Computed values

ScTaO$_2$ [R3m, #160], cell parameters taken from ScTaN$_2$ by GGA-PBEsol => bulk resistivity × MFP, basal plane 13.58 10⁻¹⁶ Ω m², ρλ along the c-axis 14.36 10⁻¹⁶ Ω m²
SrNiAuZn2 [Cmcm] by WC (remark: doubtful) => N(E) within ~0.2 eV of E$_F$ 0.539 states/eV per atom
MgPbS$_2$ [P6$_3$mc, #186] by rVV10 => enthalpy of formation -1.03 eV per atom
WTiS$_3$Te [P3m1, #156] by rVV10 => lowest optical phonon frequency at Γ (imaginary shown as negative) 28.42 cm⁻¹
In$_3$SbSe$_2$ [I4/mmm, #139] by DFT-LDA => N(E) within ~0.2 eV of E$_F$ 0.336 states/eV per atom
Sr$_2$AgZn [Amm2, #38] by HSE => lowest optical phonon frequency at Γ (imaginary shown as negative) 79.60 cm⁻¹
ZrMoC2 [P63/mmc] by r2SCAN+SOC => enthalpy of formation -0.65 eV per atom
Sr$_3$NbSn$_2$O$_9$ [P$\bar{3}$m1, #164] by r2SCAN-L => N(E) within ~0.4 eV of E$_F$ 0.450 states/eV per atom
Mg$_3$ZnO$_4$ [P3m1, #156] by BLYP => average volume per atom 12.6 A^3/atom
TaRu2Pt [I-4m2] by rev-vdW-DF2 => N(E) within ~0.2 eV of E$_F$ 0.670 states/eV per atom, mean Fermi velocity ⟨v$_F$⟩ 3.928 10⁵ m/s
MgZnGe$_2$As$_4$ [I$\bar{4}$, #82] by DFT-LDA => bulk modulus B 67 GPa
ScZrSnC [P$\bar{3}$m1, #164] by GGA-PBEsol => elastic tensor component C$_{33}$ 219.4 GPa, elastic tensor component C$_{44}$ 75.50 GPa, Poisson's ratio (Voigt–Reuss–Hill average) 0.228, longitudinal sound velocity v$_l$ (polycrystalline) 5.964 km s⁻¹, transverse wave speed c$_T$ in a polycrystalline solid 3.542 km s⁻¹, Θ$_D$ (elastic) 448.2 K
CrB-type ScSi [Cmcm], -3% uniaxial strain along [010] by GAM => lowest optical phonon frequency at Γ (imaginary shown as negative) 232.2 cm⁻¹
TaRuCu$_2$ [I4/mmm, #139] by r²SCAN => a 3.636 Å, cell length c 8.183 Å, mass density 12.56 g/cc, mean nearest-neighbor separation 2.571 Å
In$_2$B$_3$P$_4$As [R3m, #160] by r²SCAN => N(E) within ~0.2 eV of E$_F$ 0.178 states/eV per atom
Nb2W2CN [I-4m2] by GGA-PBEsol => electrical resistivity at 300 K 21.3 μΩ-cm